DFT results

With SevenNet-0 (machine-learned potential), we obtain for MgCd4Zn3O8 (space group Pm) (-2.4% uniaxial strain along [001]) an energy difference ΔE with respect to the unstrained lattice of 1.962 meV per atom and an axial stress under uniaxial loading (tensile positive) of -1.762 GPa.
With r2SCAN meta-GGA, we obtain for Hf2TiGeO8 (space group P2, monoclinic) (+0.75% uniaxial strain along [001]) an energy difference ΔE with respect to the unstrained lattice of 0.206 meV per atom and an axial stress under uniaxial loading (tensile positive) of 0.871 GPa.
Calculations on Ba4Zr3SnO12 (space group P4/mmm, tetragonal) (+2% biaxial strain in the (001) plane) with DFT (PBE) yield an energy difference ΔE with respect to the unstrained lattice of 10.56 meV per atom and a mean biaxial stress (tension positive) of 5.692 GPa.
Calculations on a sheet of SnGeBi4Te8 (+1.5% uniaxial strain in its plane, at right angles to a shortest lattice vector) with PET-MAD-S 1.6 (machine-learned potential) yield an energy difference ΔE with respect to the unstrained lattice of 1.098 meV per atom and a 2D uniaxial stress σ (positive in tension) of 0.922 N/m.